crystal & symmetry & system & functional & result \\
\hline
CuMg$_2$InSe$_4$ & Cm, no. 8 & - & r²SCAN+rVV10 & equilibrium crystal shape (ECS) elongation 1.2; flatness of the equilibrium crystal habit 1.07; sphericity of the Wulff shape 0.939 \\
LiHgAsO$_4$ & I-4, no. 82 & - & r²SCAN & smallest separation ΔE$_{min}$ to the next band for near-edge hole states 0.30 eV; m$_h$* along the lightest direction 7.77 m_0; hole effective mass in the heaviest direction 9.43 m_0; magnitude of the exchange splitting of the valence band edge 0.00 eV; separation ΔE between the top valence band and the next lower band at the hole band edge 0.42 eV \\
ScHfSb & P4/nmm, no. 129 & - & r²SCAN & equilibrium crystal shape (ECS) elongation 1; flatness of the equilibrium crystal habit 1.503; dominant facet family's share of the equilibrium crystal shape (ECS) area 36 %; area-weighted mean surface energy from the Wulff construction 1.14 J/m2; formation energy at a particle size of 5 nm -0.538 eV atom⁻¹; sphericity of the Wulff shape 0.89 \\
ScAl$_3$N$_4$ & Cm, no. 8 & - & r²SCAN+rVV10 & shear modulus 89 GPa; modulus of elasticity in tension 230 GPa \\
In11GaW12O48 & Cmmm & - & r²SCAN+U & mean atomic volume 12.0 A^3/atom \\
Mg$_{15}$ZrSi$_{16}$O$_{48}$ & Cmm2, no. 35 & (111) face & r²SCAN & surface formation energy 0.77 J/m2 \\
SrPH & Pnma, no. 62 & - & HSE06 & heat of formation -0.83 eV atom⁻¹ \\
SmNi₄Si & Cmmm & - & r²SCAN & heat of formation -0.56 eV atom⁻¹ \\